C12H14N4O4Zn (C2/c)
functional: r2SCAN + SOC
spin-orbit-induced spin splitting in the valence band: 0.00 meV
k-linear spin-splitting coefficient of the valence band: 0.00 eV Å
spin-splitting energy ΔE (CB): 0.00 meV
spin-splitting coefficient α for conduction electrons: 0.00 eV Å

Mg3 Pt1 Ru2 Sn3 (P6̄2m)
functional: DFT-r2SCAN
DOS at the Fermi level: 0.42 per eV per atom

Re3IBr8 (Cm)
functional: r2SCAN+rVV10
heat of formation: -0.4 eV/atom

WPd4Pt (P2/m)
functional: DFT-r2SCAN
V/N: 15 Å³ per atom

A15 Ti₃Pd
functional: DFT-r2SCAN
volume-normalized absorption cross section of a small nanosphere in water (400–700 nm): 19 μm²/μm³
volume-normalized absorption cross section of a small nanosphere in water (700–1350 nm): 3.3 μm²/μm³

K4HgSb2 (R-3m)
functional: r2SCAN+rVV10
mean Bader atomic volume of potassium: 27.1 Å3
mean Bader atomic volume of mercury: 48.2 Å3
mean Bader atomic volume of antimony: 67.9 Å3

Ag2 K1 Sb1 Se4 (I4̄2m)
functional: r2SCAN+rVV10 shifted to the HSE06 gap
long-wavelength refractive index: 2.69
ε∞: 7.26
optical constant n at 589 nm: 3.55
long-wavelength refractive-index anisotropy: 0.322
birefringence value (Δn) at λ = 589 nm: 1.022
direct optical absorption onset E_onset at 1 μm⁻¹: 1.90 eV

Fe1 Ge2 In3 La3 (P6̄2m)
functional: DFT-r2SCAN
heat of formation: -0.6 eV/atom